Compound & Case & Theory & Remark & Result \\
\hline
bare m-HfO$_2$(001) surface & N atom (bonded to N and O) of intact adsorbed N2O, adsorbed at a surface density of 0.95 × 10¹⁴ per cm² & r2SCAN ΔSCF on r2SCAN+rVV10 geometries & not checked against measurements; the surface is metastable, as it has a lower form & initial-state part of the N 1s shift (relative to N bonded to N and O in gaseous N2O) -2.40 eV \\
clean (100) surface of TiN & N atom (in C4H10N; bonded to H and C, and to Ti of the surface) of the adsorbed product of the step SiH2(NHtBu)2 → SiH2(NHtBu)* + NHtBu*, adsorbed at a surface density of 0.86 × 10¹⁴ per cm² & r2SCAN ΔSCF on r2SCAN+rVV10 geometries & not checked against measurements; the program warned about the relaxation's electronic state; the product may have lower forms & initial-state part of the N 1s shift (relative to N bonded to H, C and Si in gaseous SiH2(NHtBu)2, after adding the adsorbate-free surface's work function) -0.59 eV \\